| Compound | System | Theory | Remark | Cross section at the 1st of 3 maxima in the O K-edge NEXAFS spectrum [Mb] | O K-edge absorption cross section at the 2nd of 3 peaks [Mb] | Maximum cross-section of the 3rd of 3 peaks in the O K-edge absorption spectrum [Mb] |
|---|---|---|---|---|---|---|
| amorphous form of InGaZnO4 | O atom (neighbours Ga at 1.90 Å (which has 4 O), Zn at 2.14 Å (4 O), In at 2.18 Å (4 O), Zn at 2.22 Å (4 O); 2.51 Å from the defect) at an O vacancy (charge +2; the missing O was bonded to 1 Ga and 3 Zn; nearest metals Zn at 2.1 Å, Zn at 2.1 Å, Ga at 2.1 Å, Zn at 2.3 Å and Ga at 3.1 Å), 1 eV broadening, energy scale calibrated to ZnO's measured peak | LAK with a full core hole on r²SCAN geometries | not checked against measurements; a learned potential made the glass | 1.22 | 0.85 | 0.44 |